First-principles data

[PBEsol] tetragonal Ga6ScLa [P4/mmm], neutral missing Sc atom (v_Sc), 32 atoms/cell: density of states within about 0.4 eV of the Fermi energy = 0.470 states/eV per atom